Calculated properties

Q: What does r²SCAN on HSE06 geometries give for the N(Si) defect in Si (charge 0, spin 1/2, about C3v symmetry, nucleus: Si with 4 Si at 2.35 to 2.36 Å, 5.83 Å from the atom with the most spin, mean of 3 alike) (remark: the isotropic part lacks core polarization)?
A: The isotropic ²⁹Si hyperfine coupling a is -18.7 MHz and the axial ²⁹Si hyperfine coupling b (A∥ = a + 2b) is -2.00 MHz.